Calculated properties

hydroxylated wurtzite ZnO(0001) with a bridging OH density of 5.6 × 10¹⁴ cm⁻², surface Zn atom (bonded to 5 O; 1.2 Å below the adsorbate-free surface's top heavy atom; one of 2 alike) beside the adsorbed product of the step O-H* + O-InMe2* → (O)2InMe* + CH4 (earlier: InMe3 binds at O-H and loses Me as CH4), adsorbed at a surface density of 0.92 × 10¹⁴ per cm² by HSE06 ΔSCF on r2SCAN+rVV10 geometries (remark: its lab check passed, but had no case like this; the slab has an unscreened polarization field; the slab's own field lowers the top's lines by roughly 0.2 eV against the substrate's; its calibration, in a metal, may not carry over; the product may have lower forms) => core-level Zn 2p3/2 binding energy (from the vacuum level of the adsorbate-free surface, calibrated to one measured line) 1023.96 eV